Simulation summary

When a free-standing (100) film of 6 cation layers cut from non-polar orthorhombic (Pbcn) Hf0.5Zr0.5O2 (indexed on a 4.9 × 5.7 × 5.2 Å cell, Hf and Zr in alternate planes, with 2 H2O taken up on each face per 30 Å² cell) is calculated with r2SCAN+rVV10 (remark: not checked against measurements; sensitive to the arrangement of H; the k-mesh can miss a band edge), the electron affinity (from the bulk band edge, mean of both faces) is 2.32 eV.
When an isolated neutral Ge–Cs atom pair (lowest-lying state found, measured from the free-atom dissociation limit) is calculated with scalar-relativistic r2SCAN (remark: not checked against measurements), the interaction energy (1.3 Å apart) is 63.93 eV, the interaction energy (1.4 Å apart) is 44.22 eV, the interaction energy (1.5 Å apart) is 30.53 eV, the interaction energy (1.6 Å apart) is 21.00 eV, the interaction energy (1.8 Å apart) is 9.742 eV and the interaction energy (2 Å apart) is 4.265 eV.
When an isolated neutral Ru–Sn atom pair (lowest-lying state found, measured from the free-atom dissociation limit) is calculated with scalar-relativistic LDA (remark: not checked against measurements), the interaction energy (1.4 Å apart) is 40.07 eV, the interaction energy (1.5 Å apart) is 24.48 eV, the interaction energy (1.6 Å apart) is 14.20 eV, the interaction energy (1.8 Å apart) is 2.639 eV, the interaction energy (2 Å apart) is -2.320 eV and the interaction energy (2.2 Å apart) is -4.073 eV.
We ran ωB97X-D3(BJ) on gaseous MgCp(NCO) (name: (cyclopentadienyl)(isocyanato)magnesium) and found that its Hirshfeld charge on the Mg atom is 0.64 e, its Hirshfeld charge on the cyclopentadienyl ligand is -0.16 e and its Hirshfeld charge on the isocyanato ligand is -0.47 e.